Compound, Theory, Ionisation energy [eV], Electron affinity (EA) [eV]
"slab of Si(111) (surface site fractions ⅔ H and ⅓ Br, lattice strain −3%)", VASP (HSE06), 5.17, 4.37
"N/Cl co-terminated diamond (111) (66.7% N, 33.3% Cl, ε = −2%)", HSE06, 7.13, 1.79